Calculated properties

Compound; Space group; System; Theory; Remark; Result
1T-vanadium disulfide; -; -; TM; -; "density of states within about 0.4 eV of the Fermi level 0.573 states/eV per atom; spin polarisation near the Fermi level 30.82 %; largest spin moment on one atom 0.831 μB"
strontium aluminum phosphide SrAl2P2; P6_3/mmc; -; HSE06; -; "theoretical widest gap near the Fermi level 0.685 eV; theoretical gap between filled and empty levels 0.685 eV"
Au-Cu-In compound Au12CuIn3; Amm2; neutral N(i), supercell of 32 atoms; vdW-DF3-opt1; -; density of states within about 0.4 eV of the Fermi level 0.310 states/eV per atom
Ba-Mg-Ga compound BaMgGa3; -; (100) thin film, approximately 14 Å thick, with Sn on the outermost Ga sites; HSE06; -; density of states within about 0.2 eV of the Fermi level 0.297 states/eV per atom
InAl3P3As; R3m; neutral In-on-P antisite (next to 1 Al and 3 In), 32-atom cell, from the pure elements; PBEsol+D3(BJ); doubtful: it includes the strain energy of another functional's geometry; formation energy 2.53 eV
Sr3PtGa3Ge2; P31m; neutral Ge vacancy, 27-atom cell, from the pure elements; HSE06; doubtful: it includes the strain energy of another functional's geometry; formation energy 0.37 eV
titanium tantalum aluminum carbide Ti2Ta2AlC3; P3m1; O(C) (site 4 of 6), doped with 16.7% oxygen; r2SCAN; -; density of states within about 0.4 eV of the Fermi level 0.331 states/eV per atom
Nb-Rh compound NbRh; P2/m; Hf(Nb) (site 1 of 2), substituted fraction x = 1/12; r2SCAN; -; "mean distance from the doped site to its 12 nearest neighbours 2.853 Å; change in volume per atom 1.302 %"
Mo-Pd compound MoPd3; R-3m; (11-20) facet, 11.0 Å thick film; mTASK; -; work function 3.79 eV
zirconium molybdenum tungsten oxide ZrMoWO8; Cm; -; PET-OMat-S (machine-learned potential); -; elastic Debye temperature 277.3 K
Ga3BP4; Pmm2; -; PET-OMAD-S (machine-learned potential); -; formation energy -0.30 eV per atom
Ca3MgF8; Pm-3m; -; r2SCAN; -; theoretical band gap 7.16 eV
Y-Sc compound Y3Sc7; C2/m; (010) facet, 9.4 Å thick film; HSE06; -; work function 2.67 eV
InAlO3; Pnma; (100) surface, 10.5 Å film; PBEsol; -; theoretical band gap 1.79 eV
Mg-Y-Pd-Sn compound MgYPd4Sn2; R-3m; (10-10) facet, 4.0 Å thick film; optPBE-vdW; -; density of states within about 0.2 eV of the Fermi level 0.606 states/eV per atom
indium aluminum arsenide In7AlAs8; R3m; neutral V(As) (site 8 of 8), supercell of 48 atoms; r2SCAN; doubtful: the moment doesn't fit the electron count, so bands are partly filled on this k-mesh; "net spin moment of the cell 0.875 μB; largest spin moment on one atom 0.123 μB"
Cd5S3SeTe; Imm2; -; mBEEF; doubtful: it includes the strain energy of another functional's geometry; formation energy -0.68 eV per atom
Pb5S4Te; Immm; -; HSE06; -; theoretical band gap 0.64 eV
CsNa2CuS2; I4mm; -; r2SCAN; -; "lattice constant a 4.953 Å; lattice constant c 13.54 Å"
Y-Pt-Ni compound Y3Pt2Ni; P2_1/m; neutral V(Pt) (next to 2 Ni and 7 Y), 24-atom simulation cell, with respect to the elemental phases; optB88-vdW; doubtful: it includes the strain energy of another functional's geometry; formation energy 3.15 eV
ytterbium oxybromide (YbOBr); P4/nmm; nanosheet, 2 monolayers; HSE06+D3(BJ); doubtful; work function 7.57 eV
lithium fluorosulfonate (LiSO3F); C2/m; -; SevenNet-0 (machine-learned potential); doubtful: it includes the strain energy of another functional's geometry; formation energy -1.80 eV per atom
Ge3Si2; C2/c; neutral Ge vacancy (site 3 of 3), 50-atom cell; r2SCAN; -; theoretical gap between filled and empty levels 0.000 eV
strontium copper oxide Sr5Cu2O8; I4/mmm; Ca(Sr) (site 2 of 2), substituted fraction x = 1/15; r2SCAN; -; substitution energy -0.21 eV
indium gallium selenide InGa3Se4; -; nanosheet; PBEsol+D3(BJ); doubtful; ionization energy 5.88 eV
molybdenum mononitride (MoN); P3m1; Ge(Mo), substituted fraction x = 1/18; HSE06; -; substitution energy 2.29 eV
Sr-Ag-Cu compound Sr6AgCu; P-31c; Pd(Ag), substituted fraction x = 1/4; HSE06; -; density of states within about 0.4 eV of the Fermi level 0.755 states/eV per atom
(101)-oriented AgEuSeF surface; P4/nmm; 11.1 Å thick film; HISS; -; magnetic moment 1.75 μB per atom
Fe-Co-Pd compound Fe3CoPd4; C2/m; -; r2SCAN; -; "density of states within about 0.4 eV of the Fermi level 0.596 states/eV per atom; spin polarisation near the Fermi level -59.30 %; largest spin moment on one atom 3.346 μB"
Ni-Al compound NiAl2; I4/mmm; (100) facet, 8.0 Å thick film; r2SCAN; -; surface energy 1.69 J/m²
Mo-Ni-Cu compound MoNiCu2; P4mm; (110) facet, 7.3 Å thick film; HSE06; -; theoretical band gap 0.00 eV
Zr3GeO8; I-42m; Mn(Ge), substituted fraction x = 1/4; HSE06; -; "theoretical widest gap near the Fermi level 2.916 eV; theoretical gap between filled and empty levels 2.916 eV; net spin moment of the cell 3 μB; largest spin moment on one atom 2.902 μB"